Computed values

At the hybrid DFT (HSE06) level, CsScSe2 (space group R-3m) shows a calculated band gap of 2.2 eV. According to DFT (r2SCAN), cubic copper aluminum oxide (CuAl₅O₈) (space group F4̄3m) has a heat of formation of -2.9 eV per atom.